Computed values

We ran MS1 on TiZnAl [P63/mmc, No. 194] (under uniaxial strain of -2% in the [1-100] direction) (remark: doubtful) and found that its density of states within about 0.2 eV of the Fermi energy is 0.481 states/eV per atom.
We ran DFT (LDA) on VSe (vanadium monoselenide) [P63/mmc, No. 194] ((10-10) plane strained biaxially by -1.2%) (remark: not the ground state) and found that its density of states within about 0.2 eV of the Fermi energy is 1.066 states/eV per atom, its mean carrier speed at the Fermi energy is 2.271 10⁵ m/s, its spin polarization around the Fermi energy is 62.41 % and its highest spin moment of any atom is 2.680 μ_B.